Task: estimate the HISS result for a Ga dangling bond (backed by three N) after S addition, near the interface of SiO2 on the polar faces of GaN (at a depth of 0.7 Å in GaN, measured from interface 1 between its Ga face (0001) and SiO2) (remark: one site in one model; a metastable level in HSE06; a lower structure may be missing; the passivant also bonds to other atoms; the same calculation in HSE06 missed its lab check).
Answer: ε(+2/+1) − E_VBM, GaN 0.19 eV, ε(+1/0) − E_VBM, GaN 2.60 eV and ε(0/-1) − E_VBM, GaN 2.17 eV